amorphous HfO2 between TiN(001) electrodes with 5.2 more O per nm², Ti atom (bonded to 5 O at 1.86 to 2.17 Å and 1 N at 2.24 Å; 4.7 Å from the defect's centre; 2.2 Å into the amorphous HfO2 from the electrode's outer plane) at F on N's site (in the electrode's outer plane) in a stack
functional: PBEsol ΔSCF on r2SCAN geometries
remark: atoms' shifts narrowly missed their lab check; one small model of the interface; the stack has a lower, rebuilt form; includes a wider rearrangement of the stack; atoms move off their sites; a final state screened by an electron from the metal, up to 1 eV under the poorly screened one
Ti 2p core-level shift relative to the same atom in the defect-free structure: 0.46 eV
initial-state Ti 2p binding energy shift relative to the same atom in the defect-free structure: 0.74 eV
final-state contribution to the Ti 2p core-level shift relative to the same atom without the defect: -0.28 eV

rutile TiO2 (P42/mnm), Ga on Ti's site, charge -1, atom: Ti with 6 O at 1.90 to 2.05 Å, 3.5 Å from the defect
functional: r2SCAN ΔSCF
remark: such values missed their lab check, which had only other elements
Ti 2p XPS chemical shift relative to the defect-free host: -0.05 eV
Ti 2p BE shift due to initial-state effects, relative to the perfect lattice: -0.09 eV
screening contribution to the Ti 2p binding-energy shift with respect to the pristine crystal: 0.04 eV

tetragonal strontium titanate (I4/mcm), W dopant on a Ti site, charge +2, atom: Ti with 6 O at 1.93 to 1.98 Å, 5.5 Å from the defect
functional: PBEsol ΔSCF on r2SCAN geometries
remark: such values missed their lab check, which had only other elements
Ti 2p XPS chemical shift relative to the defect-free host: 0.06 eV

TiN(001)/m-ZrO2(010)/TiN(001) stack with 5.5 extra O atoms per nm², Ti atom (bonded to 3 O at 1.88 to 2.54 Å and 4 N at 1.97 to 2.38 Å; 2.4 Å from the defect's centre; in the electrode's outer plane) at an N vacancy (in the electrode's outer plane) in a stack
functional: r2SCAN ΔSCF
remark: atoms' shifts narrowly missed their lab check; one small model of the interface; includes a wider rearrangement of the stack; atoms move off their sites
Ti 2p core-level shift relative to the same atom in the defect-free structure: -0.03 eV

a-SiO2 between two TiN(001) contacts (1.7 extra O/nm²), Ti atom (bonded to 1 O at 1.78 Å and 5 N at 2.08 to 2.38 Å; bonded to the added O; 0.3 Å outside the electrode's outer plane) at interstitial O (2.0 Å into the amorphous SiO2 from the electrode's outer plane) in a stack
functional: LAK ΔSCF on r2SCAN geometries
remark: atoms' shifts narrowly missed their lab check; one small model of the interface
Ti 2p core-level shift relative to the same atom in the defect-free structure: 0.81 eV

a-HfO2 and a-SiO2 between two TiN(001) electrodes (+1.7 O/nm²), Ti atom (bonded to 6 N at 1.89 to 2.28 Å; bonded to the added N; in the electrode's outer plane against the amorphous HfO2) at N on O's site (2.0 Å into the amorphous HfO2 from the electrode's outer plane) in a stack
functional: LAK ΔSCF on r2SCAN geometries
remark: atoms' shifts narrowly missed their lab check; one small model of the interface
Ti 2p core-level shift relative to the same atom in the defect-free structure: 0.27 eV

Hf0.5Zr0.5O2 (orthorhombic) between TiN(111) contacts, Ti atom (bonded to 4 N at 2.07 to 2.13 Å and 1 O at 2.19 Å; bonded to the added N; in the electrode's outer plane that the polarization points away from) at N on O's site (1.4 Å outside the electrode's outer plane that the polarization points away from) in a stack
functional: r2SCAN ΔSCF
remark: atoms' shifts narrowly missed their lab check; one small model of the interface; the stack's own moments are left out
Ti 2p core-level shift relative to the same atom in the defect-free structure: 0.00 eV

a-Al2O3 between two TiN(001) contacts (5.2 extra O/nm²), Ti atom (bonded to 1 O at 1.90 Å and 6 N at 2.10 to 2.35 Å; bonded to the added O; 4.3 Å into the electrode from the electrode's outer plane) at interstitial O (3.2 Å into the electrode from the electrode's outer plane) in a stack
functional: PBEsol ΔSCF on r2SCAN geometries
remark: atoms' shifts narrowly missed their lab check; one small model of the interface; the stack has a lower, rebuilt form
Ti 2p core-level shift relative to the same atom in the defect-free structure: 0.28 eV
initial-state Ti 2p binding energy shift relative to the same atom in the defect-free structure: 0.27 eV
final-state contribution to the Ti 2p core-level shift relative to the same atom without the defect: 0.01 eV

beta-silicon nitride, pair made of a Ti dopant on a Si site and H in an interstitial position, charge -1, atom: Ti with 1 H at 1.73 Å and 4 N at 1.91 to 1.99 Å, part of the defect
functional: r2SCAN ΔSCF
remark: such values missed their lab check, which had only other elements
Ti 2p core-level binding energy shift relative to substitutional Ti on the Si site in charge state 0: -1.07 eV
Ti 2p initial-state CLS vs. Ti_Si (q = 0): -0.96 eV
final-state component of the Ti 2p CLS (vs. Ti_Si with q = 0): -0.11 eV

monoclinic HfO2(001) between Ti3AlC(001) electrodes, Ti atom (bonded to 2 O at 2.11 to 2.48 Å and 3 Al at 2.75 to 3.00 Å; bonded to the added O; in the electrode's outer plane) at O on C's site (2.1 Å into the electrode from the electrode's outer plane) in a stack
functional: PBEsol ΔSCF on r2SCAN geometries
remark: atoms' shifts narrowly missed their lab check; one small model of the interface; the stack's own moments are left out
Ti 2p core-level shift relative to the same atom in the defect-free structure: -0.10 eV
initial-state Ti 2p binding energy shift relative to the same atom in the defect-free structure: 0.01 eV
final-state contribution to the Ti 2p core-level shift relative to the same atom without the defect: -0.11 eV